{"formula": "RhBi2CaO6", "sg": "P21/c, monoclinic", "case": "(10-1) slab, outermost layer 2 O, subsurface O", "xc": "r2SCAN meta-GGA", "E_vac − EF [eV]": 4.80}
{"formula": "BaCuF4", "sg": "Cmc21", "case": "(110) surface, ending in F over Ba, from the bulk band edges", "xc": "HSE06 hybrid DFT", "CBM depth below vacuum [eV]": 2.11}
{"formula": "Al3GaP4", "sg": "P-43m, cubic", "case": "V_Ga", "xc": "r2SCAN with HSE06 band edges", "remark": "further charges may be stable", "(3+/1+) CTL above the VBM [eV]": 0.68, "(3+/1+) CTL below the CBM [eV]": 1.64, "(1+/1-) CTL above the VBM [eV]": 1.01, "(1+/1-) CTL below the CBM [eV]": 1.31, "(1-/2-) CTL above the VBM [eV]": 1.35, "(1-/2-) CTL below the CBM [eV]": 0.97}
{"formula": "GeTe2", "sg": "I-42d", "case": "(001) surface, ending in half a plane of Ge over 2 Te, from the bulk band edges", "xc": "r2SCAN+rVV10", "ionization potential (IP) [eV]": 5.27}
{"formula": "CsOH·2H2O", "sg": "Pca21, orthorhombic", "case": "(010) slab, outermost layer O, subsurface H", "xc": "r2SCAN meta-GGA", "computed surface electronic gap [eV]": 4.75}
{"formula": "HfRhGa", "sg": "P-62m", "case": "(11-20) surface, ending in 2 Ga over 3 Rh and, on the other side, ending in Ga over 2 Hf", "xc": "r2SCAN meta-GGA", "avg. surface energy γs [J/m²]": 2.05, "mean tensile surface stress averaged over in-plane directions [N/m]": 1.7}
{"formula": "Al3GaN4", "sg": "Cm, monoclinic", "case": "(10-1) slab, outermost layer Al2N2, subsurface GaAlN2, from the bulk band edges", "xc": "HSE06 hybrid DFT", "ionization potential (IP) [eV]": 6.58}
{"formula": "CrCu2Se4", "sg": "I-42m, tetragonal", "xc": "r2SCAN+rVV10", "energy of exfoliation [meV/Å^2]": 23.3, "energy of exfoliation [meV atom⁻¹]": 96, "monolayer ionization energy [eV]": 5.10, "electron affinity EEA of the free-standing monolayer [eV]": 4.83}